Simulation summary

[r2SCAN molecular dynamics] clean W(100), one impact of a neutral 8 eV He atom, incident along the normal, on a line that passes 1.46 Å from W at the top and 1.59 Å from W at the top, slab at 0 K (remark: not checked against measurements; one trajectory, not a mean): number of the slab's bonds left broken = 0.00